Within RPBE, platinum at the silicon position in cubic RuSi (Pm-3m) (remark: not checked against measurements) is found to have a formation energy relative to the most stable Pt site in the extreme Ru-rich limit, where a native defect has zero formation energy of 1.18 eV, a formation energy relative to the most stable Pt site in the extreme Si-rich limit, where a native defect has zero formation energy of 3.66 eV and a formation energy relative to the most stable Pt site, at the midpoint of the chemical potential range of 2.42 eV. Within DFT-PBEsol, platinum at the nickel position in orthorhombic Ni2Si (Pnma) (4c Ni position, closest atom Si at 2.32 Å) (remark: not checked against measurements) is found to have a formation energy relative to the most stable Pt site in the extreme Ni-rich limit, where a native defect has zero formation energy of 0.00 eV, a formation energy relative to the most stable Pt site in the extreme Si-rich limit, where a native defect has zero formation energy of 0.00 eV and a formation energy relative to the most stable Pt site, at the midpoint of the chemical potential range of 0.00 eV. Within DFT-PBEsol, platinum at the silicon position in hexagonal NbSi2 (P6222) (remark: not checked against measurements) is found to have a formation energy relative to the most stable Pt site in the extreme Nb-rich limit, where a native defect has zero formation energy of 0.00 eV, a formation energy relative to the most stable Pt site in the extreme Si-rich limit, where a native defect has zero formation energy of 3.62 eV and a formation energy relative to the most stable Pt site, at the midpoint of the chemical potential range of 0.34 eV. Within DFT-PBEsol, Pt on Al's site in CuAl2 (I4/mcm) (remark: not checked against measurements) is found to have a formation energy relative to the most stable Pt site in the extreme Cu-rich limit, where a native defect has zero formation energy of 0.37 eV, a formation energy relative to the most stable Pt site in the extreme Al-rich limit, where a native defect has zero formation energy of 1.71 eV and a formation energy relative to the most stable Pt site, at the midpoint of the chemical potential range of 1.04 eV. Platinum at the aluminum position in cubic RuAl (Pm-3m) was studied in DFT-PBEsol (remark: not checked against measurements), where its formation energy relative to the most stable Pt site in the extreme Ru-rich limit, where a native defect has zero formation energy equals 0.97 eV, its formation energy relative to the most stable Pt site in the extreme Al-rich limit, where a native defect has zero formation energy equals 3.24 eV and its formation energy relative to the most stable Pt site, at the midpoint of the chemical potential range equals 2.10 eV. Platinum at the silicon position in tetragonal WSi2 (I4/mmm) was studied in DFT-PBEsol (remark: not checked against measurements), where its formation energy relative to the most stable Pt site in the extreme W-rich limit, where a native defect has zero formation energy equals 0.00 eV, its formation energy relative to the most stable Pt site in the extreme Si-rich limit, where a native defect has zero formation energy equals 4.03 eV and its formation energy relative to the most stable Pt site, at the midpoint of the chemical potential range equals 0.08 eV. Within DFT (r2SCAN), Pt on V's site in VSi2 (P6222) (remark: not checked against measurements) is found to have a formation energy relative to the most stable Pt site in the extreme V-rich limit, where a native defect has zero formation energy of 1.23 eV, a formation energy relative to the most stable Pt site in the extreme Si-rich limit, where a native defect has zero formation energy of 0.00 eV and a formation energy relative to the most stable Pt site, at the midpoint of the chemical potential range of 0.00 eV. Within RPBE, Pt on Si's site in TiSi2 (Cmcm) (the 4c Si site whose nearest neighbor is Si at 2.51 Å) (remark: not checked against measurements) is found to have a formation energy relative to the most stable Pt site in the extreme Ti-rich limit, where a native defect has zero formation energy of 0.00 eV, a formation energy relative to the most stable Pt site in the extreme Si-rich limit, where a native defect has zero formation energy of 0.00 eV and a formation energy relative to the most stable Pt site, at the midpoint of the chemical potential range of 0.00 eV. Within DFT-PBEsol, platinum at the nickel position in orthorhombic NiSi (Pnma) (remark: not checked against measurements) is found to have a formation energy relative to the most stable Pt site in the extreme Ni-rich limit, where a native defect has zero formation energy of 0.00 eV, a formation energy relative to the most stable Pt site in the extreme Si-rich limit, where a native defect has zero formation energy of 0.00 eV and a formation energy relative to the most stable Pt site, at the midpoint of the chemical potential range of 0.00 eV. Platinum at the silicon position in cubic NiSi2 (Fm-3m) was studied in RPBE (remark: not checked against measurements; the real crystal may never be dilute in its defects), where its formation energy relative to the most stable Pt site in the extreme Ni-rich limit, where a native defect has zero formation energy equals 0.00 eV, its formation energy relative to the most stable Pt site in the extreme Si-rich limit, where a native defect has zero formation energy equals 1.71 eV and its formation energy relative to the most stable Pt site, at the midpoint of the chemical potential range equals 0.72 eV. Pt on Mo's site in MoSi2 (I4/mmm) was studied in RPBE (remark: not checked against measurements), where its formation energy relative to the most stable Pt site in the extreme Mo-rich limit, where a native defect has zero formation energy equals 3.29 eV, its formation energy relative to the most stable Pt site in the extreme Si-rich limit, where a native defect has zero formation energy equals 0.00 eV and its formation energy relative to the most stable Pt site, at the midpoint of the chemical potential range equals 0.00 eV.